compound, space group, theory, remark, ΔEf [eV atom⁻¹]
trigonal Nb₂VSnSe₈, No. 156, rev-vdW-DF2, -, -0.6
rhombohedral Mg₂RhCuO₆, No. 146, SCAN, doubtful: it includes the strain energy of another functional's geometry, -1.6